With r2SCAN+rVV10, we obtain for an antiparallel bilayer of GaSe-type AlS on GaS with its upper layer shifted 7/12 of the cell's long diagonal from AbbA AccA stacking (sites lettered from the bottom, anions in capitals, strained to a common lattice, AbbA BaaB is at 1/3) (remark: not checked against measurements) an energy relative to AbbA BaaB stacking of 9.91 meV per unit cell, an interlayer spacing between the facing atomic planes of 3.294 Å and an electrostatic potential step (vacuum above minus below) of 32.6 mV.
With optB86b-vdW, we obtain for a bilayer of GaSe-type Ga2SeTe (Te-Ga-Ga-Se from the bottom) on GaSe-type Ga2SeTe (Se-Ga-Ga-Te from the bottom) midway between AbbA BaaB and AbbA CbbC stacking (site order: bottom to top, uppercase = anion) (remark: not checked against measurements; sensitive to the choice of valence shells) an energy relative to AbbA BaaB stacking of 21.29 meV per unit cell and an interlayer spacing between the facing atomic planes of 3.600 Å.
With optB86b-vdW, we obtain for a bilayer of GaSe-type Ga2SSe (Se-Ga-Ga-S from the bottom) on GaSe-type Ga2SSe (S-Ga-Ga-Se from the bottom) in AbbA AccA stacking (site order: bottom to top, uppercase = anion) (remark: not checked against measurements; sensitive to the choice of valence shells) an energy relative to AbbA BaaB stacking of 63.65 meV per unit cell and an interlayer spacing between the facing atomic planes of 3.834 Å.
Calculations on an AbbA–CbbC-stacked antiparallel homobilayer of GaSe-type InS (site order: bottom to top, uppercase = anion) with optB86b-vdW (remark: not checked against measurements) yield an energy relative to AbbA BaaB stacking of -2.49 meV per unit cell, an interlayer spacing between the facing atomic planes of 2.911 Å, an interlayer shear mode of rigid layers of 15.7 cm-1 and an interlayer breathing mode of rigid layers of 25.0 cm-1.